1. clean Ru(0001) surface, HfCl4 adsorbed on a full inhibitor layer of methanesulfonic acid (bound by MeSO3H → CH3SO3* + ½ H2; 5.7 per nm²), less one molecule per cell,, 1.57 nm² supercell: transition-state theory on rev-vdW-DF2//r2SCAN+rVV10 (remark: not checked against measurements; a better pose may have been missed; the inhibitors move aside, over an unknown barrier; with estimated vibrations) Arrhenius desorption activation energy of the intact molecule at 250 °C 1.25 eV, log10 of the first-order rate constant for molecular desorption in s⁻¹ at 150 °C 2.1, log10 of the first-order rate constant for molecular desorption in s⁻¹ at 250 °C 5.0, log10 of the first-order rate constant for molecular desorption in s⁻¹ at 350 °C 6.9
2. the gas-phase reaction Hf(OMe)3(OEt) → Hf(OMe)2(OEt) + OMe: a collision-limit estimate on CCSD(T)//PBE0-D3(BJ) (remark: not checked against measurements) log10 of the upper limit to the high-pressure-limit rate constant (s⁻¹) at 200 °C -34.9, log10 of the upper limit to the high-pressure-limit rate constant (s⁻¹) at 300 °C -25.3, log10 of the upper limit to the high-pressure-limit rate constant (s⁻¹) at 400 °C -18.5
3. gas-phase electron-impact dissociative ionization FeOCl2 + e⁻ → O⁺ + FeCl2 + 2e⁻: PBE0-D3(BJ)//ωB97X-D3(BJ) (remark: not checked against measurements; the double hybrid and the other functionals disagree) thermochemical threshold E_th(0 K) 15.94 eV
4. Nb3Ir (Pm-3n, no. 223), structure optimized with r2SCAN: HSE06 ρ₀λ product (constant mean free path approximation) 16.5 ×10⁻¹⁶ Ω m²
5. beta-trisilicon tetranitride, C_Si–O_N center, charge +1, on the N site with 3 Si at 1.73 Å, atom: O with 2 Si at 1.64 to 1.65 Å, part of the defect: r2SCAN ΔSCF (remark: such values missed their lab check) O 1s XPS chemical shift vs. O on the N site (q = +1) -2.01 eV, O 1s initial-state CLS vs. O_N (q = +1) -2.33 eV, final-state screening term in ΔE_B(O 1s) relative to O_N(q = +1) 0.32 eV
6. fluorinated silica glass (SiOF) at 7 at.% F (simulated as Si36F8O68), one NO molecule: transition-state theory on rev-vdW-DF2 on r2SCAN+rVV10 geometries (remark: not checked against measurements; the glass is a bond-switching model; the search can miss sites where the gas takes an electron or reacts; uncertain by an order of magnitude or more; a real film may be far more permeable; in some cells a lower path may be missing) log10 of the permeability coefficient in mol/(m·s·Pa) at infinite dilution and 25 °C, median over 5 simulation cells -23.2, log10 of the permeability coefficient in mol/(m·s·Pa) at infinite dilution and 200 °C, median over 5 simulation cells -20.2, log10 of the permeability coefficient in mol/(m·s·Pa) at infinite dilution and 400 °C, median over 5 simulation cells -18.6, log10 of the permeability coefficient in mol/(m·s·Pa) at infinite dilution and 900 °C, median over 5 simulation cells -16.9
7. ZnMe2 adsorbed on Si(100)-(2×1), with one OH and one H on each dimer, and every OH on the same side of the row, associative (non-dissociative) adsorption at 0.85 nm⁻²: r2SCAN+rVV10 shortest bond length between an Zn atom of the adsorbate and an O atom of the surface 2.45 Å, largest Δd(Zn-C) on adsorption 0.017 Å
8. amorphous InGaZnO4 (a-InGaZnO4), O atom (bonded to 1 In, 1 Ga and 1 Zn; 2.64 Å from the defect) at an O vacancy holding one H (charge +1; as H on metal; the missing O was bonded to 1 In, 2 Ga and 1 Zn; nearest metals Ga at 1.9 Å, Zn at 2.1 Å, In at 2.3 Å, Ga at 2.5 Å and Ga at 2.9 Å): r2SCAN (remark: such values missed their lab check; a learned potential made the glass) C_Q(¹⁷O) 4.68 MHz, asymmetry parameter η of the electric field gradient tensor 0.33